Q: What does r2SCAN meta-GGA give for rhombohedral In3BAsSb3 (R3m)?
A: The mean atomic volume is 29 A^3/atom.